crystal, symmetry, functional, shear modulus [GPa], Young's modulus [GPa]
LiHo2Pt3, C2/m, DFT (r2SCAN), 39, 105